DFT results

Calculations on an O atom (bonded to 1 In, 1 Ga and 1 Zn; 3.00 Å from the defect) at interstitial H (charge +1; as a hydroxyl; nearest metals Zn at 2.6 Å, In at 2.7 Å, In at 2.8 Å, Ga at 3.2 Å and Ga at 3.2 Å) in amorphous InGaZnO4 of low density (5.53 g/cm³) with LAK on r2SCAN geometries (remark: such values missed their lab check; a learned potential made the glass; includes a lasting rearrangement of the glass) yield a NQCC C_Q for ¹⁷O of 4.84 MHz.